{"compound": "hexagonal Sn₂Ti₃Zr₃Si", "space_group": "P6̄2m", "method": "HISS+SOC", "theoretical band gap [eV]": 0.00}
{"compound": "monoclinic AlGa₅N₃P₃", "space_group": "Cm", "method": "PET-MAD-S 1.6 (machine-learned potential)", "elastic Debye temperature [K]": 520.6}
{"compound": "Ca2Ni4AgAs3", "space_group": "P-4m2", "method": "PBEsol", "elastic constant C33 [GPa]": 161.4, "elastic constant C44 [GPa]": 40.00, "Poisson's ratio (Hill average)": 0.357, "longitudinal speed of sound in a polycrystal [km/s]": 4.915, "transverse speed of sound in a polycrystal [km/s]": 2.315, "elastic Debye temperature [K]": 307.3}
{"compound": "orthorhombic HfO₂", "space_group": "Pbcn", "system": "uniaxial [001] strain of +0.75%", "method": "PBEsol", "electron effective mass [electron masses]": 0.96}